First-principles data

At the DFT (PBEsol) level, a (0001)-oriented surface of corundum-type gallium(III) oxide (thickness t = 6.7 Å) shows an electron affinity χ of 4.09 eV. Measurements on Ga2O3 (β) find an electron affinity of 4 eV (bulk). At the DFT (PBE) level, the (110) surface of SiTe2 (I-42d) (6.7 Å film) shows an electron affinity χ of 4.10 eV. According to DFT (PBEsol), an atomically thin sheet of Ge₄H has an electron affinity χ of 4.07 eV. At the DFT-LDA level, a sheet of MoSeTe (R3m) (3 layers) (remark: doubtful) shows an electron affinity χ of 3.72 eV. According to DFT (PBEsol), the (001) surface of Cs2O (Pnnm) (6.3 Å film) has an electron affinity χ of 1.47 eV. Measurements on Cs2O (R-3m) find an electron affinity of 0.6 eV. At the rSCAN level, the (11-20) surface of CuPt-ordered GaAlAs2 (R3m) (10.0 Å film) shows an electron affinity χ of 4.42 eV. According to PBE+D3(BJ), a (100)-oriented surface of SnSiO₄ (P2₁, no. 4) (thickness t = 13.9 Å) has an electron affinity χ of 5.45 eV. At the PBE+D3(BJ) level, an atomically thin sheet of indium monosulfide (P6̄m2, no. 187) (3-layer-thick film) shows an electron affinity χ of 4.79 eV. According to DFT (PBE), a (100)-oriented surface of LiC (Immm, no. 71) (thickness t = 7.3 Å) has an electron affinity χ of 2.59 eV. At the HSE06@PBE level, an atomically thin sheet of 4H-cadmium iodide (2-layer-thick film) shows an electron affinity χ of 3.66 eV. At the rVV10 level, an atomically thin sheet of PbGeBr₂I₂ (P2/m, no. 10) (2-layer-thick film) shows an electron affinity χ of 4.46 eV. According to WC, a (110)-oriented surface of zinc-blende tin carbide (H-terminated 7.1 Å slab) has an electron affinity χ of 2.37 eV. According to rev-vdW-DF2, the (001) surface of SiGe (Pnma) (10.3 Å film, hydrogen-capped) has an electron affinity χ of 3.83 eV. According to DFT (PBE), a (0001)-oriented surface of corundum-type indium(III) oxide (R3̄c, no. 167) (thickness t = 4.8 Å) has an electron affinity χ of 4.30 eV. Experiment gives In2O3 (Ia-3) an electron affinity of 4.5 eV. According to HSE06 hybrid DFT, a thin (110)-oriented layer of calcium telluride (thickness ≈ 9 Å, Cd substituted for the outermost Ca) has an electron affinity χ of 4.99 eV. According to HSE06 hybrid DFT, the (11-20) surface of Ge3Si (P3m1) (6.0 Å film, hydrogen-capped) has an electron affinity χ of 2.85 eV. At the DFT (PBEsol) level, a (001)-oriented surface of yttrium niobate (P2/c, no. 13) (thickness t = 7.9 Å) shows an electron affinity χ of 3.65 eV. At the DFT (PBE) level, a thin (112̄0)-oriented layer of CsRbI₂ (roughly 11 Å in thickness, a {110} face of the cubic parent, outermost rubidium substituted with thallium) shows an electron affinity χ of 1.86 eV. At the vdW-DF2 level, the (10-10) surface of wurtzite CdS (P63mc) (7.3 Å film) shows an electron affinity χ of 4.54 eV. When CdS (P63mc) is measured, the electron affinity is 4.5 eV (n-type). According to rev-vdW-DF2, an atomically thin sheet of ZrSnS₄ (P2/m, no. 10) (3-layer-thick film) has an electron affinity χ of 6.59 eV. At the PBE0+D3(BJ)-ATM level, a (112̄0)-oriented surface of CdZnSeTe (R3m, no. 160) (thickness t = 12.7 Å) shows an electron affinity χ of 3.30 eV. According to DFT (PBE), the (10-11) surface of CaMg2Sb2 (P-3m1) (17.7 Å film) has an electron affinity χ of 3.95 eV. At the HSE06@PBE level, a (101̄0)-oriented surface of InGa₂P₃ (P6₃mc, no. 186) (thickness t = 3.4 Å) shows an electron affinity χ of 3.04 eV. According to SCAN, a (111)-oriented surface of K2PtCl6-type rubidium hexachlorotitanate (thickness t = 5.9 Å) has an electron affinity χ of 4.53 eV. At the PBE0@PBE level, an atomically thin sheet of Sn₃GeSSe₇ (Pm, no. 6) (2-layer-thick film) (remark: doubtful) shows an electron affinity χ of 5.04 eV. According to rev-vdW-DF2, an atomically thin sheet of WMoTe₄ (Cm, no. 8) (2-layer-thick film) (remark: doubtful) has an electron affinity χ of 3.92 eV. At the r²SCAN+rVV10 level, an atomically thin sheet of GeCrTe₃ (R3̄, no. 148) (number of layers: 1) shows an electron affinity χ of 4.54 eV. According to DFT (PBEsol), a (112̄0)-oriented surface of Pb₃SSeTe (P3m1, no. 156) (thickness t = 10.9 Å) has an electron affinity χ of 4.01 eV. At the DFT (PBEsol) level, the (010) surface of BaSeS (Cc) (4.8 Å film) shows an electron affinity χ of 3.61 eV. At the PBEsol+D3(BJ) level, a (112̄0)-oriented surface of Al₂CS (R3m, no. 160) (thickness t = 6.9 Å) shows an electron affinity χ of 3.81 eV. According to DFT-LDA, a (101̄0)-oriented surface of wurtzite aluminum arsenide (thickness t = 3.4 Å) has an electron affinity χ of 3.40 eV. As measured, AlAs (zincblende, F-43m) has an electron affinity of 3.5 eV (298 K). According to RPBE, a (0001)-oriented surface of indium(III) sulfide (R3̄c, no. 167) (thickness t = 5.9 Å) has an electron affinity χ of 4.28 eV.